Computed values

CGe2Si7 (space group R3m) by GFN1-xTB (tight binding) → lowest q = 0 optical phonon frequency ν_opt (minus sign if imaginary) 23.67 cm-1
cubic ordered InSb0.25P0.75 (space group #215), (001)-plane biaxial strain: +2.4%, cell clamped out of plane by LDA → lowest q = 0 optical phonon frequency ν_opt (minus sign if imaginary) 57.59 cm-1
trigonal ScBN2 (space group #156) by SevenNet-l3i5 (machine-learned potential) → lowest q = 0 optical phonon frequency ν_opt (minus sign if imaginary) 179.9 cm-1
rhombohedral Cd2AsBr (space group #160) by PET-OMat-S+D3(BJ) (machine-learned potential) → lowest q = 0 optical phonon frequency ν_opt (minus sign if imaginary) 29.17 cm-1
SnSiC2 (space group P3m1), -1.5% biaxial strain in the (0001) plane by GGA-PBEsol → lowest q = 0 optical phonon frequency ν_opt (minus sign if imaginary) 163.3 cm-1
BN (boron nitride), two-dimensional crystal, biaxial strain ε∥ = +2.25% by GGA-PBEsol → lowest q = 0 optical phonon frequency ν_opt (minus sign if imaginary) 807.6 cm-1
tetragonal Mg3SnS2Te2 (space group #123) by PET-OMat-S (machine-learned potential) → lowest q = 0 optical phonon frequency ν_opt (minus sign if imaginary) -106.1 cm-1
elpasolite Cs2LiLaCl6 (space group Fm-3m) by PBEsol+D3(BJ) → lowest q = 0 optical phonon frequency ν_opt (minus sign if imaginary) 13.75 cm-1